Calculations on Lu$_{2}$BiAsO$_{8}$ (space group C2) (on the lattice of Lu2BiSbO8) with HSE06 yield a calculated bandgap of 2.82 eV. Calculations on In2Ga5As7 (space group R3m) with MACE-MPA-0+D3(BJ) (machine-learned potential) yield a lowest optical phonon frequency at Γ (imaginary shown as negative) of 26.99 cm-1. Calculations on ZrWC (space group P-62m) with PET-OMat-S (machine-learned potential) yield an E$_{form}$ of 0.07 eV/atom. Calculations on Pb4CdSTe4 (space group R-3m) (+3% uniaxial strain along [1-100]) with HSE06 yield a calculated bandgap of 0.95 eV. Calculations on Ca$_{4}$AlGa$_{3}$O$_{10}$ (space group Fmm2) with LAK (remark: doubtful: it includes the strain energy of another functional's geometry) yield a mixing enthalpy with respect to Fmmm Ca$_{2}$Al$_{2}$O$_{5}$ and Fmmm Ca$_{2}$Ga$_{2}$O$_{5}$ of 3.954 meV atom⁻¹. With LDA, we obtain for ZrO2 (space group P42/nmc) (at 5 GPa) a calculated bandgap of 4.05 eV. Experiment gives ZrO2 (tetragonal, P42/nmc) at ambient pressure a band gap of 5.8 eV. With SCAN, we obtain for Ge$_{3}$SnSeTe$_{3}$ (space group P4/mmm) (remark: doubtful: it includes the strain energy of another functional's geometry) an E$_{form}$ of -0.06 eV/atom. With B1WC, we obtain for SnSi7 (space group Pm) (remark: doubtful) a calculated E$_{g}$^dir of 0.723 eV. Calculations on Cu2GeSe2Te (space group Imm2) with r²SCAN-L yield an average DOS within approximately ±0.2 eV of the Fermi level of 0.063 states/eV per atom. Calculations on scheelite CaWO$_{4}$ (+1.5% biaxial strain in the (001) plane, other dimensions held) with r2SCAN (remark: without LO-TO splitting) yield a highest optical phonon frequency at Γ of 918 cm-1. In experiments on unstrained CaWO4 (scheelite, I41/a), the highest zone-centre phonon is 912 cm⁻¹ (single crystal, Raman, Ag mode). With r2SCAN, we obtain for PbSiTeO$_{6}$ (space group P312) (on the lattice of PbGeTeO6) (remark: without LO-TO splitting) a highest optical phonon frequency at Γ of 718 cm-1. Calculations on LaAgTe (space group P4/nmm) (+1.5% uniaxial strain along [100]) with r2SCAN yield a lowest optical phonon frequency at Γ (imaginary shown as negative) of 32.49 cm-1. With LAK, we obtain for PdNi$_{4}$Zn$_{5}$ (space group P4/mmm) (remark: doubtful: it includes the strain energy of another functional's geometry) an E$_{form}$ of -0.23 eV/atom. Calculations on Fr4AuBr3 (space group Cmmm) with r²SCANh yield a volume per atom of 51.6 Å³/atom. With HSE06, we obtain for NiAu2Zn (space group Fm-3m) a lowest optical phonon frequency at Γ (imaginary shown as negative) of 97.63 cm-1. With AM05, we obtain for Mn$_{2}$AlGe (space group I4mm) (+2% uniaxial strain along [110]) an average band velocity magnitude at E$_{F}$ of 1.975 10⁵ m/s, a strain energy E$_{s}$ of 3.942 meV atom⁻¹ and a stress along the uniaxial loading direction (positive for tension) of 4.990 GPa. Calculations on PbSnS$_{2}$ (space group R-3m) (+1.5% biaxial strain in the (0001) plane) with r2SCAN yield a calculated bandgap of 0.00 eV. Experimentally, unstrained PbSnS2 (Pnma) has an optical gap of 1.05 eV. With PET-OMat-S (machine-learned potential), we obtain for MnCo$_{2}$Sn$_{3}$ (space group Cmmm) (+1% biaxial strain in the (100) plane) (remark: without LO-TO splitting) a highest optical phonon frequency at Γ of 239 cm-1. Calculations on RhAu₂CsCl₆ (space group No. 148) (6 GPa) with SevenNet-0 (machine-learned potential) yield a lowest optical phonon frequency at Γ (imaginary shown as negative) of -28.88 cm-1. Calculations on ZrAu (space group P4/nmm) with PBEsol yield an E$_{form}$ of -0.58 eV/atom. With LDA, we obtain for ZnPb$_{5}$Se$_{6}$ (space group C2/m) a calculated bandgap of 0.75 eV. Calculations on Li$_{2}$O (space group P4$_{2}$/mnm) (-2.4% biaxial strain in the (110) plane) with LDA yield a calculated bandgap of 3.33 eV. Experiment gives unstrained Li2O (Fm-3m) a band gap of 8.0 eV (single crystal). With rMS-RPBEl, we obtain for Y$_{3}$As$_{2}$Bi (space group P-3m1) an average DOS within approximately ±0.2 eV of the Fermi level of 0.216 states/eV per atom. With SCAN+rVV10, we obtain for BTe (space group R3m) a calculated E$_{g}$^dir of 2.648 eV.